{"compound": "Ga dangling bond backed by two As atoms and one O atom near the Al2O3 interface with the cation-terminated (001) face of In0.5Ga0.5As", "system": "0.5 Å into the In0.5Ga0.5As from interface 1, the upper cation-terminated (001) face of In0.5Ga0.5As against Al2O3, total charge 0, reaction: among the atoms of Ga• + HCl, a step that breaks As-In, In-O, O-Al and Cl-H and forms In-O, In-Cl, Ga-H and Al-O", "method": "LC-ωPBE", "remark": "one path at one site in one model; a more direct path may be much lower; not checked against measurements", "energy of the transition state relative to the neutral dangling bond alone and HCl in the gas [eV]": 0.50}